DFT results

[r2SCAN] CaScPd2 (P4/mmm, No. 123): incompressibility = 79 GPa
[r2SCAN] Cr3CP (Cmcm, No. 63): incompressibility = 137 GPa